crystal	symmetry	case	theory	remark	result
amorphous form of InGaZnO₄	-	Ga atom (bonded to 4 O; 3.85 Å from the defect) at an O vacancy holding two H (charge +2; as one H on metal and a hydroxyl; the missing O was bonded to 1 In, 1 Ga and 1 Zn; nearest metals Zn at 1.9 Å, Ga at 2.0 Å, In at 2.5 Å, Ga at 2.7 Å and Ga at 3.1 Å)	r²SCAN	such values missed their lab check; a learned potential made the glass	C_Q (e²qQ/h) of ⁷¹Ga 27.8 MHz; asymmetry parameter of the nuclear quadrupole interaction 0.46
gas-phase dissociative ionization e⁻ + TiF(NMe2) → Ti(NMe2)⁺ + F + 2 e⁻	-	-	CCSD(T)//ωB97X-D3(BJ)	not checked against measurements	thermodynamic threshold (T = 0 K) 12.59 eV
atomic F adsorbed on chlorinated α-Al2O3(0001), with 5.1 terminal Cl and 5.1 bridging OH per nm²	-	coverage 0.73 per nm²	r²SCAN+rVV10	distant slab atoms move, so it may depend on the cell's size; at best metastable, as a reacted form is lower in r2SCAN+rVV10	adsorption-induced deformation energy of the surface 2.20 eV; adsorbate-slab interaction energy, excluding deformation energies -4.29 eV; E_ads,nl (nonlocal dispersion part of the adsorption energy) -0.09 eV; change in zero-point vibrational energy on adsorption 0.06 eV; highest harmonic ν̃ of the adsorbate 680 1/cm
silicon	-	substitutional carbon adjacent to substitutional bismuth, charge 0, C3v symmetry, local vibrational mode: the only one, 2-fold degenerate	r²SCAN	-	fraction of the mode's kinetic energy localized on the defect's C atom 0.80; kinetic energy fraction of the mode localized on the larger contributor of the 2 Si neighbors at 1.93 Å from the defect C 0.06; mode KE fraction on one Si at 1.93 Å from defect C (lower of 2 values) 0.06; fractional contribution to the mode kinetic energy from a Si neighbour 1.94 Å away from the C of the defect 0.06
ordinary near-interface As–As bond in Al₂O₃/In₀.₅Ga₀.₅As(001) (As-terminated substrate)	-	1.2 Å into the In0.5Ga0.5As from interface 1, the upper As-terminated (001) face of In0.5Ga0.5As against Al2O3	r²SCAN	one site in one model; shallow levels aren't counted	stable charge from the valence band maximum to the conduction band minimum of In₀.₅Ga₀.₅As 0.00 e
GaAs (F-43m) with Si on 6.25% of the Ga sites (1.4×10²¹ cm⁻³)	-	periodic array of neutral dopants, at the undoped r2SCAN lattice, no spin-orbit coupling	r²SCAN	not checked against measurements	ratio of free-electron concentration to dopant concentration 1
ferroelectric orthorhombic hafnia	-	silicon substitutional on hafnium, charge -1, spin 1/2, about C1 symmetry, nucleus: O with 3 Hf at 2.08 to 2.14 Å, 2.6 Å from the atom with the most spin	HSE06	the electron may be partly the host's own	¹⁷O HFC principal value Aii (lowest in magnitude) -44.3 MHz; intermediate-magnitude principal value of the ¹⁷O hyperfine tensor -44.3 MHz; oxygen-17 hyperfine interaction tensor eigenvalue farthest from zero -59.5 MHz; core correction A1c to the ¹⁷O Fermi-contact hyperfine coupling 3.25 MHz
H₃PO₄-assisted Si(NH₂)₂(OH)-NH₂ + H2O reaction (aqueous Si–N cleavage, silicon nitride cluster model)	-	3 further explicit waters, etchant at 1 mol/L, associative path	ωB97M-V/SMD//B3LYP-D4	this method missed its lab check; ωB97M-V's Si-N barriers are far below those from measured etch rates	electronic part (gas phase) of the Gibbs activation barrier at 25 °C -14.8 kJ mol⁻¹; continuum solvation component of the Gibbs free energy barrier at 25 °C 59.8 kJ mol⁻¹; ΔZPE term of the free-energy barrier ΔG‡ at 25 °C -10.0 kJ mol⁻¹; thermal enthalpy contribution to the Gibbs free energy of activation at 25 °C 0.8 kJ mol⁻¹; entropy term (-TΔS) of the free energy barrier at 25 °C -2.9 kJ mol⁻¹
the reaction Al(CH3)2F* → Al(CH3)F* + CH3* on Al-terminated Al3Ti(110)	-	-	optB88-vdW//rev-vdW-DF2	this method puts whole depositions too far uphill	reaction energy relative to isolated adsorbed species, without coadsorbate interactions 0.00 eV
TaFeP	Pnma	r2SCAN structure, axes b < a < c	r²SCAN + Boltzmann transport with a constant mean free path	not checked against measurements	relative resistivity change in a transverse magnetic field (orbital effect, averaged over three axes, B times mean free path of 100 T nm) 1.4 %; relative resistivity change in a transverse magnetic field (orbital effect, averaged over three axes, B times mean free path of 1000 T nm) 54 %; orbital contribution to the longitudinal magnetoresistance at Bλ = 100 T nm, averaged over x, y and z 0.65 %; orbital contribution to the longitudinal magnetoresistance at Bλ = 1000 T nm, averaged over x, y and z 14 %
N interstitial at the asymmetric Σ75 (3 4̄ 0)/(2 1̄1 10) grain boundary in fcc Cu (misorientation 52.2°)	-	site ranked 47 of 90 from the most stable by a learned potential, 1.04 solute atoms per nm²	r²SCAN	not checked against measurements; may depend on the cell's size	solute energy relative to that at its most favourable site in bulk Cu (negative values indicate a segregation tendency) -0.41 eV
Sr₄Ti₃O₁₀ in the Ruddlesden-Popper structure with aluminum and niobium dopants on titanium sites (1 Al and 1 Nb in 2 formula units)	-	lowest arrangement found, stress-free, space group C2/m, the ideal Ruddlesden-Popper cell's axes a ≤ b, single domain at 0 K and fixed strain	LDA	the same calculation in r2SCAN+rVV10 missed its lab check; its symmetry isn't settled	b-axis large-signal dielectric constant κ for a ±1 MV/cm field swing 69.4; b-axis polarization induced by an electric field of 1 MV/cm 6.05 μC/cm2; volumetric capacitive energy density at 1 MV cm⁻¹ along b 2.93 J/cm³
amorphous In-Ga oxide (In:Ga = 1:5)	-	Ga atom (bonded to 5 O at 1.85 to 2.27 Å), defect-free, quenched sample 1	LAK on r²SCAN geometries	such values missed their lab check; a learned potential made the glass	C_Q (e²qQ/h) of ⁷¹Ga 13.8 MHz
titanium aluminide	P4/mmm	one B atom captured by the Al monovacancy	PBEsol on rescaled r²SCAN geometries	not checked against measurements; run without spin, though r2SCAN would give the crystal moments	common logarithm of the vacancy content per matrix atom that puts half of the B in B–vacancy complexes at 100 °C -20.2; common logarithm of the vacancy content per matrix atom that puts half of the B in B–vacancy complexes at 400 °C -12.1; common logarithm of the vacancy content per matrix atom that puts half of the B in B–vacancy complexes at 800 °C -8.4
gas-phase reaction Al(CH3CH(CH2)CH3)2(CH2CHCH2) → Al(CH3CH(CH2)CH3)(CH2CHCH2)(CH3) + CH3CHCH2	-	-	RPBE//PBE0-D3(BJ)	the same calculation in ωB97M-V missed its lab check on main-group barriers; a bond opens before this saddle, over an unknown barrier	single-step activation enthalpy at 298 K 133.0 kJ mol⁻¹
T-phase (P42/nmc) Hf₀.₅Zr₀.₅O₂ (100) film with 8 layers of metal ions and vacuum on both sides	-	indexed on a 3.6 × 3.6 × 5.2 Å cell, Hf and Zr in alternate planes, with 2 × (O replaced by 2 F) on each face per 37 Å² cell	one-shot HSE06 on r²SCAN+rVV10 orbitals and geometries	not checked against measurements; it may have no barrier to the lower form; rough, as the bare film leaves this phase; only metastable	energy of the exchange reaction between the bare film and HF, evolving H₂O, per O replaced by 2 F (negative if exothermic) -1.889 eV